Simulation summary

formula & space group & method & remark & result \\
\hline
Cs2NaNbOCl5 & No. 107 & LDA & doubtful: the average over energy may be far from the value at the Fermi level itself, and can even change the other way & density of states within about 0.2 eV of the Fermi level 0.472 states/eV per atom \\
NaCdF3 & No. 161 & PBEsol & - & shear modulus (Hill average) 20.30 GPa; Young's modulus (Hill average) 54.48 GPa; elastic constant C11 89.82 GPa; elastic constant C12 50.60 GPa; elastic constant C13 44.30 GPa \\